Q: What does r2SCAN+rVV10 give for a Hf atom (in Br3Hf; bonded to 3 Br, and to 2 O of the surface) of reacted HfBr4 (split into Br3Hf (on O and Si) and Br (on Si)) on dried amorphous SiO$_2$ surface with strained, exposed Si and a free OH density of 1.4 nm⁻² (surface coverage 0.69 nm⁻²) (remark: one small patch, and a learned potential made the glass; the surface is metastable, as it has a lower form; other products may be lower)?
A: The Hf-Br bond length (min) is 2.47 Å, the maximum bond distance r$_{max}$(Hf–Br) is 3.07 Å, the minimum Hf–O bond distance to the substrate is 1.90 Å, the longest Hf–O bond length to the surface is 1.97 Å and the height above the topmost non-hydrogen atom of the adsorbate-free surface is 0.1 Å.

Q: What does HSE06 on r2SCAN geometries give for an O atom (bonded to 2 In and 2 Ga; 2.99 Å from the defect) at an O vacancy holding two H (charge +2; as one H on metal and a hydroxyl; the missing O was bonded to 2 In, 1 Ga and 1 Zn; nearest metals Ga at 2.0 Å, In at 2.2 Å, Zn at 2.5 Å, In at 2.5 Å and Zn at 3.2 Å) in amorphous InGaZnO$_4$ (remark: such values missed their lab check; a learned potential made the glass)?
A: The electric quadrupole coupling constant C_Q of the O-17 nucleus is -2.19 MHz.